[r²SCAN+rVV10] HNEt2 adsorbed on α-cristobalite SiO2(101) with 4.9 single silanols per nm², non-dissociative adsorption, θ = 0.61 nm⁻² (remark: at best metastable, as a reacted form is lower in r2SCAN+rVV10): closest H···N hydrogen-bonding contact, surface O-H as donor = 1.58 Å, largest change in d(C–N) from the free to the adsorbed molecule = 0.015 Å
[r²SCAN+rVV10] MoF6 adsorbed on TiN(111) with a full monolayer of NH at the next N lattice sites, non-dissociative adsorption, θ = 1.08 nm⁻² (remark: an idealized termination): closest H···F hydrogen-bonding contact, surface N-H as donor = 2.13 Å, largest change in d(Mo–F) from the free to the adsorbed molecule = 0.117 Å
[r²SCAN+rVV10] HI on a Si(100)-(2×1) slab whose dimers each hold one OH and one H, with all OH on the same side of the row, non-dissociative adsorption, θ = 0.85 nm⁻² (remark: at best metastable, as a reacted form is lower in r2SCAN+rVV10): closest H···I hydrogen-bonding contact, surface O-H as donor = 2.61 Å, largest change in d(I–H) from the free to the adsorbed molecule = 0.011 Å
[r²SCAN+rVV10] imidazole adsorbed on amorphous Si3N4 with 4.3 NH2 and 4.3 NH per nm², non-dissociative adsorption, θ = 0.86 nm⁻² (remark: one small patch, and a learned potential made the glass; the surface is metastable, as it has a lower form): shortest hydrogen bond (N-H···N), adsorbate H to acceptor = 2.04 Å, largest change in d(N–H) from the free to the adsorbed molecule = 0.021 Å, largest change in d(C–N) from the free to the adsorbed molecule = 0.012 Å
[r²SCAN+rVV10] 1-methoxy-2-methyl-2-propanol adsorbed on hydroxylated α-Al2O3(0001), with 15.3 bridging OH per nm², non-dissociative adsorption, θ = 0.73 nm⁻²: shortest hydrogen bond (O-H···O), adsorbate H to acceptor = 1.69 Å, largest change in d(O–H) from the free to the adsorbed molecule = 0.026 Å, largest change in d(C–O) from the free to the adsorbed molecule = 0.011 Å
[r²SCAN+rVV10] HCl on a GaN(0001) slab with OH on three out of four top Ga atoms and H2O on the others, non-dissociative adsorption, θ = 0.95 nm⁻² (remark: the slab has an unscreened polarization field; the surface is metastable, as it has a lower form; at best metastable, as a reacted form is lower in r2SCAN+rVV10): shortest H···O hydrogen-bond distance (adsorbate Cl-H donor) = 1.46 Å, largest change in d(Cl–H) from the free to the adsorbed molecule = 0.108 Å